amorphous In-Ga-Zn-O (In:Ga:Zn = 1:4:1), O atom (bonded to 2 In and 2 Ga; 3.29 Å from the defect) at an O vacancy holding one H (charge +1; as H on metal; the missing O was bonded to 1 In, 1 Ga and 2 Zn; nearest metals Zn at 1.9 Å, Zn at 1.9 Å, In at 2.2 Å, Ga at 2.5 Å and Ga at 3.6 Å) by HSE06 on r²SCAN geometries (remark: such values missed their lab check; a learned potential made the glass) -> ¹⁷O quadrupole coupling constant (C_Q) -2.52 MHz
Si(100)-(2×1):H,NH2 with one of each on every dimer and all NH2 along the same edge of the row, C atom (bonded to 3 H and Ga; one of 3 alike) of intact adsorbed GaMe3, coverage 0.85 per nm² by HSE06 ΔSCF on r²SCAN+rVV10 geometries (remark: its lab check passed, but had no case like this) -> C 1s BE (vs. E_vac of the adsorbate-free surface, one-point calibration to experiment) 287.41 eV